DFT results

CuMo2O6 [No. 38]
functional: r²SCAN+U
largest atomic moment: 0.26 μB
magnetisation: 0.00 T
size of the spin polarisation at Fermi level: 0.00 %
lead of parallel spins over the best other order: -26 meV per magnetic atom

TiBeC [No. 194], (10-14) facet
functional: r²SCAN
work function: 4.30 eV

In(SeO4)(OH) [No. 62]
functional: r²SCAN
density: 4.39 g/cm³
energy above competing phases: -14 meV/atom
cohesive energy: 3.82 eV/atom

Li11Mg2Ga5Al6O24 [C2/m]
functional: r²SCAN0
volume: 8.3 Å³/atom

LiMgSbO4 [No. 91]
functional: HSE06
computed least direct gap: 4.60 eV

Tb4Zr2N5 [No. 166]
functional: r²SCAN
remark: 4f moments left out
net moment: 0.03 μB/atom

In8V7O28(NO4) [No. 35]
functional: r²SCAN
density: 4.71 g/cm³
energy above competing phases: 54 meV/atom
cohesive energy: 5.13 eV/atom

LaPSe4 [No. 11]
functional: HSE06+D3
volume: 26.8 Å³/atom

Cr3Si4 [No. 139]
functional: r²SCAN
energy of formation: -0.19 eV/atom

MgZnAs4 [P2221], (122) surface
functional: r²SCAN
remark: may be polar
surface energy: 0.63 J/m2

HfZr2O6 [No. 29]
functional: r²SCAN
bulk modulus: 210 GPa

Sc5Os4In [P4/m]
functional: r²SCAN
computed band gap: 0.00 eV

KNa3Pb4Te2Se4 [No. 166]
functional: r²SCAN+rVV10
volume: 30.1 Å³/atom

ZrPt2Cu [No. 59]
functional: r²SCAN
volume: 15.7 Å³/atom

Ca4Re7O28 [No. 15]
functional: r²SCAN
density: 5.57 g/cm³
energy above competing phases: 25 meV/atom
cohesive energy: 5.77 eV/atom
states at Fermi level: 0.10 per eV per atom

Sr3BiO [No. 221]
functional: r²SCAN+rVV10
net moment: 0.00 μB/atom

Li2HgSiSe4 [P21]
functional: HSE06
computed band gap: 2.77 eV

ordered Ge0.25Si0.75C [No. 186]
functional: r²SCAN+rVV10
volume: 10.7 Å³/atom

Zn3BePoTe3 [No. 160]
functional: r²SCAN+rVV10
shear modulus: 26 GPa
Young's modulus: 67 GPa

Ni3Os2Al6 [No. 71], (123) facet, no spin
functional: r²SCAN
surface energy: 2.01 J/m2

Ir2Sn3 [No. 194], (0001) facet, sites: 2
functional: RPA, on RPBE's structures
adsorption energy of CO in the RPA: -1.07 eV

Mn2GaCrS4 [No. 11]
functional: r²SCAN
volume: 21.0 Å³/atom

Mn23V2O50 [C2/m]
functional: r²SCAN+U+rVV10
energy of formation: -1.81 eV/atom

KSnCl3 [No. 33], (112) facet
functional: r²SCAN+rVV10
surface energy: 0.23 J/m2

LiAlSi2As4 [I-4]
functional: r²SCAN
volume: 21.6 Å³/atom

Ti3HCl5 [No. 157]
functional: HSE06
computed band gap: 1.24 eV

La2N2S [C2/c]
functional: r²SCAN
net moment: 0.00 μB/atom

Li3VO4 [I-42m], neutral O vacancy
functional: PBEsol
change of the net moment by a vacancy: 0.00 μB

Ca5La6Ga18O6SeS36 [No. 1]
functional: HSE06
energy of formation: -1.53 eV/atom

KY2AuO4 [P-3m1], (0001) surface
functional: r²SCAN
remark: may be polar
surface energy: 1.79 J/m2

Hg3As4O12I2 [P-1]
functional: HSE06
computed band gap: 1.88 eV

RaBa3SrO(O2)4 [P4/nmm]
functional: HSE06
computed band gap: 3.78 eV